Computed values

DFT (r2SCAN) gives Sc6Ir5Ga (Immm) an elastic constant C11 of 267 GPa, an elastic constant C12 of 122 GPa, an elastic constant C13 of 92.6 GPa, an elastic constant C22 of 249 GPa, an elastic constant C23 of 119 GPa and an elastic constant C33 of 268 GPa. r²SCAN+rVV10 gives Tl2PbHfS4 (C2/c) a calculated smallest direct gap including spin–orbit coupling (SOC) of 1.76 eV. r²SCAN+rVV10 predicts that C12H12AlCl2N (P2_1) has a per-atom electron population of the occupied N(2p) states of 3.3, a mean energy of the filled nitrogen 2p states measured from the valence band edge of -5.59 eV, a per-atom electron population of the occupied H(1s) states of 0.7, a mean energy of the filled hydrogen 1s states measured from the valence band edge of -5.51 eV, a per-atom electron population of the occupied Al(3p) states of 0.9 and a mean energy of the filled aluminum 3p states measured from the valence band edge of -3.12 eV. DFT (r2SCAN) predicts that AgCrO4 (P2_1/c) has a Curie–Weiss θ of -205 K. DFT (r2SCAN) gives IrIn8Bi2 (P-1) a N(E_F) with SOC of 0.37 per eV per atom. DFT (r2SCAN) gives CaLaSi4 (I-4m2) a σ_abs/V for a small spherical nanoparticle in water at λ = 400–700 nm of 16 μm²/μm³ and a σ_abs/V for a small spherical nanoparticle in water at λ = 700–1350 nm of 5.3 μm²/μm³. DFT (r2SCAN) gives LiPd7 (Fm-3m) a ⟨q_Bader⟩(Li) of 0.87 e and a ⟨q_Bader⟩(Pd) of -0.12 e. DFT (r2SCAN) gives NiRu5Ga6 (Immm) an ω_p of 4.99 eV, a root mean square (RMS) electron velocity on the Fermi surface of 5.30 ×10⁵ m/s, a resistivity–mean free path product (ρλ) of 11.4 ×10⁻¹⁶ Ω m², a lowest Drude plasma frequency of 4.61 eV, a largest principal plasma frequency of 5.46 eV and a ρλ product along the best axis of 10.2 ×10⁻¹⁶ Ω m². DFT (r2SCAN) gives Mg5Pt6Sn (Cmmm) a ⟨q_Bader⟩(Mg) of 1.63 e, a ⟨q_Bader⟩(Pt) of -1.48 e and a ⟨q_Bader⟩(Sn) of 0.78 e. DFT (r2SCAN) predicts that Ba6Ga5 (Immm) has a per-atom electron population of the occupied Ba(5p) states of 5.9, an occupied Ba 5p band centre relative to E_F of -14.17 eV, a per-atom electron population of the occupied Ga(4s) states of 1.7, an occupied Ga 4s band centre relative to E_F of -5.59 eV, a per-atom electron population of the occupied Ga(4p) states of 2.7 and an occupied Ga 4p band centre relative to E_F of -1.09 eV. DFT (r2SCAN) gives La2AgAl5 (Cmcm) a per-atom electron population of the occupied Al(3p) states of 2.1 and an occupied Al 3p band centre relative to E_F of -2.96 eV. DFT (r2SCAN) gives Ca2Rh4SbAs3 (P-4m2) a σ_abs/V for a small spherical nanoparticle in water at λ = 400–700 nm of 25 μm²/μm³ and a σ_abs/V for a small spherical nanoparticle in water at λ = 700–1350 nm of 6.4 μm²/μm³. DFT (r2SCAN) gives SrAg3Au9 (C2/m) a density of states at the Fermi level of 0.22 per eV per atom. DFT (r2SCAN) predicts that MgRh6Ge3P (P-6m2) (remark: metallic, and in good metals electrons carry most of the heat) has a B/G of 2.68, a longitudinal acoustic velocity of 5.71 km s⁻¹, a transverse elastic wave velocity v_t of 2.85 km s⁻¹, a mean sound velocity v_m of 3.20 km s⁻¹, a characteristic Debye temperature Θ of 389 K and a κ_min of 1.1 W/(m·K). DFT (r2SCAN) gives PrSmO2Cl2 (P4mm) a ΔE(VB1–VB2) of 0.00 eV. DFT (r2SCAN) gives CaMgZn (P2_1/c) a mean Bader atomic volume of calcium of 16.5 Å³, a mean Bader atomic volume of magnesium of 16.6 Å³ and a mean Bader atomic volume of zinc of 41.4 Å³. DFT (r2SCAN) predicts that FeRhIr2 (P4/mmm) has an ε_2 at 3 eV excluding the intraband (Drude) term of 20 and an ε_2 at 5 eV excluding the intraband (Drude) term of 6.1. DFT (r2SCAN) predicts that Ru3Pt5 (P4/mmm) has a saturation magnetization of 0.088 T and a spin polarization of the density of states at the Fermi level of -7 %. r²SCAN+rVV10 gives IrSCl (P3m1) a mean atomic volume of 19.4 Å³ per atom. DFT (r2SCAN) gives aragonite-type PrBO3 an elastic constant C11 of 144 GPa, an elastic constant C12 of 63.0 GPa, an elastic constant C13 of 96.2 GPa, an elastic constant C22 of 273 GPa, an elastic constant C23 of 97.8 GPa and an elastic constant C33 of 191 GPa. r²SCAN+rVV10 predicts that Gd3NpO4Br4 (Amm2) has a per-atom electron population of the occupied Gd(5d) states of 1.2, a mean energy of the filled gadolinium 5d states measured from the valence band edge of -5.11 eV, a per-atom electron population of the occupied Gd(4f) states of 7.1, a mean energy of the filled gadolinium 4f states measured from the valence band edge of -5.36 eV, a per-atom electron population of the occupied Np(6d) states of 1.3 and a mean energy of the filled neptunium 6d states measured from the valence band edge of -5.12 eV. hybrid DFT (HSE06) predicts that Co(H2PO2)Cl·H2O (Pbca) has a calculated smallest direct gap of 4.82 eV. DFT (r2SCAN) gives Cu2NiSiSe4 (Fmm2) a ⟨q_Bader⟩(Cu) of 0.44 e, a ⟨q_Bader⟩(Ni) of 0.62 e, a ⟨q_Bader⟩(Si) of 2.06 e and a ⟨q_Bader⟩(Se) of -0.89 e. DFT (r2SCAN) gives Sc5Pd4Ag (P4/mmm) a shortest Sc–Pd bond length of 2.85 Å and a shortest Sc–Ag bond length of 2.95 Å. DFT (r2SCAN) gives ScIrO4 (P21/c) a net spin moment of 0.00 μB per atom. DFT (r2SCAN) predicts that YV6Sn6 (P6/mmm) has a CIE 1976 lightness of 73, an a* (CIELAB colour) of 2, a CIE b* of 3 and a CIELAB chroma C* of 3. DFT (r2SCAN) predicts that ScRhCuAu (Pmmm) has an elastic constant C44 of 97.9 GPa, an elastic constant C55 of 88.9 GPa and an elastic constant C66 of 60.5 GPa. DFT (r2SCAN) predicts that Pd2Au2Zn7 (C2/m) has an ε_1 at 633 nm of -15 and an imaginary permittivity ε″ at 633 nm of 14. DFT (r2SCAN) gives Sr2MnPt4Sn3 (P-4m2) a per-atom electron population of the occupied Mn(3d) states of 5.4, an occupied Mn 3d band centre relative to E_F of -3.48 eV, a per-atom electron population of the occupied Pt(5d) states of 9.2, an occupied Pt 5d band centre relative to E_F of -3.41 eV, a per-atom electron population of the occupied Sn(5s) states of 1.5 and an occupied Sn 5s band centre relative to E_F of -7.86 eV. DFT (r2SCAN) predicts that Nb2Mo8Ga (C2/m) has a per-atom electron population of the occupied Nb(4d) states of 4.1, an occupied Nb 4d band centre relative to E_F of -2.38 eV, a per-atom electron population of the occupied Mo(4d) states of 5.2, an occupied Mo 4d band centre relative to E_F of -2.58 eV, a per-atom electron population of the occupied Ga(4s) states of 1.1 and an occupied Ga 4s band centre relative to E_F of -7.34 eV. DFT (r2SCAN) predicts that TiTaWRh (P4mm) has a ρλ figure of merit along the worst transport axis of 37.3 ×10⁻¹⁶ Ω m². DFT (r2SCAN) gives Ca3ZnO4 (Pmn2_1) a bulk modulus B_0 of 95 GPa.